Calculations on intact adsorbed AlMeCl2 on Ir(111), with a quarter layer of O in fcc hollows (2×2) (coverage 0.98 per nm²) with r²SCAN on r²SCAN+rVV10 geometries (remark: at best metastable, as a reacted form is lower) yield an electron work function (EWF) with adsorbate of 5.90 eV.